Simulation summary

hexagonal NiCu (space group P-6m2), substitutional Fe on the Ni site (site 3 of 3), 6.67% Fe by DFT-PBEsol (remark: doubtful) -> spin polarization ratio near the Fermi energy -43.00 %